We ran LDA on a neutral Sr-site vacancy in C15 SrPd2 (supercell size: 24 atoms) and found that its electronic density of states near the Fermi level (within about 0.4 eV) is 0.462 states/eV per atom.
When an isolated sheet of tetradymite-type Sb2SeTe2 (1 monolayer) is calculated with LDA, the electron affinity (EA) is 4.56 eV.
We ran GGA-PBEsol on a (100)-oriented CaAg surface (space group Cmcm) (film thickness 8.2 Å) (remark: doubtful: it includes the strain energy of another functional's geometry) and found that its surface formation energy is 0.74 J m-2.
We ran HSE06@PBE on N at the O position (next to 1 Mg and 3 Zn) in MgZnO2 (space group P3m1) (doped with 5.56% nitrogen and biaxially strained by +2.4% in the (0001) plane) and found that its calculated HOMO-LUMO gap is 1.819 eV, its net magnetic moment of the simulation cell (spin only) is 1 μB and its max. atomic spin moment m_s is 0.238 μB.